clean hexagonal La2O3(0001), F atom (in F5Mo; bonded to Mo; one of 2 alike) of reacted MoF6 (split into F5MoO (with O from the slab, on La) and F (on La)), surface concentration Γ = 0.83 nm⁻²
functional: r2SCAN+rVV10
remark: other products may be lower
r(F-Mo): 1.83 angstrom
Δz above the uppermost heavy atom of the adsorbate-free surface: 3.3 angstrom